Computed values

Crystal  Symmetry  Case  Functional  Remark  Result  experiment
tetragonal MnFeCoPd  No. 99  -  PBEsol  -  average volume per atom 12 A^3/atom  -
orthorhombic Ir5Rh  No. 38  Pd atom occupying a Rh lattice site, 1 out of 6  PET-OMat-S (machine-learned potential)  -  substitution energy E_sub 0.4 eV  -
tetragonal ZrCrB  No. 129  (001) face, 13.4 Å thick film  rev-vdW-DF2  doubtful: it includes the strain energy of another functional's geometry  E_surf 2.0 J m-2  -
MnHfSb2  P-3m1  (10-10) surface, 13.7 Å film  PET-OMat-S (machine-learned potential)  -  E_surf 0.9 J m-2  -
rhombohedral MgCd6Se3Te4  No. 160  neutral Te vacancy (site 3 of 4), supercell size: 42 atoms, reference: pure elements  r2SCAN+D4  -  formation energy 2.8 eV  -
trigonal ordered GaSe0.5S0.5  No. 164  two-dimensional (2D) nanosheet, 1 layer thick  r2SCAN+D3(BJ)  -  energy of cleavage 0.3 J m-2  -
triclinic Sn3SbBi3  No. 2  neutral Bi interstitial, 28-atom simulation cell  BEEF-vdW  -  density of states N(E) averaged over approximately EF ± 0.4 eV 0.530 states/eV per atom  -
tetragonal MgMn2Pd5  No. 139  neutral Pd vacancy (next to 2 Mg, 4 Mn and 6 Pd), 32-atom simulation cell  PBEsol  -  density of states N(E) averaged over approximately EF ± 0.4 eV 0.460 states/eV per atom; net spin magnetisation per cell 0.048 μ_B; maximum atom-resolved spin moment 3.760 μ_B  -
Ca6Mg2N  Fm-3m  (111) surface, 17.7 Å film  HSE06  -  WF 3.3 eV  -
monoclinic ordered W0.75Mo0.25Se1.75Te0.25  No. 6  -  GFN1-xTB (tight binding)  doubtful: it relaxed to a cell whose proportions differ from the given one's by over 8%  calculated max. energy gap near EF 0.941 eV; calculated HOMO-LUMO gap 0.941 eV  -
orthorhombic Ni5Si  No. 65  -  PBEsol  -  incompressibility 236 GPa  -
orthorhombic Sr4HfCoO8  No. 65  neutral Sr vacancy (site 1 of 2), supercell size: 28 atoms, reference: pure elements  PBEsol  -  formation energy 7.2 eV  -
monoclinic ordered AlAs0.375Sb0.625  No. 6  neutral Al vacancy (site 4 of 6), 64-atom simulation cell  PBEsol  doubtful  net spin magnetisation per cell 0.152 μ_B; maximum atom-resolved spin moment 0.027 μ_B  -
monoclinic Ca2MoO5  No. 5  (100) face, 8.6 Å thick film  r2SCAN  -  calculated minimum direct energy gap 3.101 eV  -
tetragonal FrNaH2  No. 129  (100) face, 13.5 Å thick film  MS-PBEl  doubtful: it includes the strain energy of another functional's geometry  E_surf 0.2 J m-2  -
monoclinic Cu2SiS3  -  Cr atom occupying a Cu lattice site (site 1 of 2), 8.33% Cr substitution  r2SCAN  -  net spin magnetisation per cell 5 μ_B; maximum atom-resolved spin moment 3.831 μ_B  -
tetragonal Ni3Si  No. 139  (100) face, 8.7 Å thick film  r2SCAN+rVV10  -  density of states N(E) averaged over approximately EF ± 0.2 eV 1.042 states/eV per atom  -
trigonal Sr3P2  No. 164  (10-10) face, 8.8 Å thick film  HSE06  -  calculated band gap 0.3 eV  -
K3HfTa2O9  P-3m1  -  PBEsol  -  density of states N(E) averaged over approximately EF ± 0.4 eV 0.403 states/eV per atom  -
tetragonal UCuSb2  No. 129  (101) face, 3.9 Å thick film  SevenNet-l3i5 (machine-learned potential)  -  E_surf 0.8 J m-2  -
orthorhombic Pt2CuAl  No. 47  neutral Pt vacancy, 32-atom simulation cell  PBEsol  -  density of states N(E) averaged over approximately EF ± 0.4 eV 0.270 states/eV per atom  -
hexagonal V4AuAsN2  No. 187  -  PBEsol  -  density of states N(E) averaged over approximately EF ± 0.2 eV 0.786 states/eV per atom; GH 94.23 GPa; E_Hill 247.6 GPa; C11 338.8 GPa; C12 143.3 GPa; C13 172.1 GPa  -
tetragonal HfSiC2  No. 115  neutral Hf vacancy, 32-atom simulation cell  HSE06  -  calculated max. energy gap near EF 1.358 eV; calculated HOMO-LUMO gap 1.358 eV  -
reidite (ZrSiO4)  -  -  r2SCAN  -  C44 100.4 GPa; Poisson's ratio from the Hill-averaged bulk and shear moduli 0.297; longitudinal acoustic velocity (polycrystalline average) 8.848 km/s; vt (polycrystal) 4.758 km/s; Debye temperature ΘD from the average sound velocity 737.4 K  ZrSiO4 (metamict zircon): transverse speed of sound 4.086 km/s (298 K, metamict, Hill average of single-crystal constants, ultrasonic pulse); ZrSiO4 (phase not stated): Poisson's ratio 0.25 (298 K); ZrSiO4 (zircon, I41/amd): Debye temperature 725 K (from elastic constants); ZrSiO4 (zircon, metamict): longitudinal speed of sound 8.308 km/s (single crystal, 298 K, metamict (radiation-damaged), Hill average from single-crystal elastic constants, ultrasonic pulse)
orthorhombic Sr2SnO4  No. 64  Fe atom occupying a Sn lattice site, 1 out of 4  BEEF-vdW  -  net spin magnetisation per cell 4 μ_B; maximum atom-resolved spin moment 3.182 μ_B  -
monoclinic ordered AgInSe1.5S0.5  No. 7  -  r2SCAN  -  E_form -0.5 eV per atom  -
monoclinic Pd6ZnIn5  No. 12  (010) face, 20.5 Å thick film  PBEsol  -  WF 4.6 eV  -
tetragonal TaW4Ir5  No. 123  (110) face, 5.9 Å thick film  PBEsol  -  E_surf 3.7 J m-2  -
triclinic Nb2MoSe6  No. 2  neutral Nb interstitial, 36-atom simulation cell  r2SCAN  -  density of states N(E) averaged over approximately EF ± 0.4 eV 0.333 states/eV per atom  -
orthorhombic ordered Ga0.4Al0.6P0.8As0.2  No. 44  -  SCAN  -  calculated max. energy gap near EF 1.825 eV; calculated HOMO-LUMO gap 1.825 eV  -
orthorhombic HfGe  No. 63  (100) face, 9.3 Å thick film  r2SCAN  -  WF 4.3 eV  -
monoclinic Sr2HfPbO6  No. 14  -  HSE06  -  minimum atomic pair distance r_min 2.079 Å  -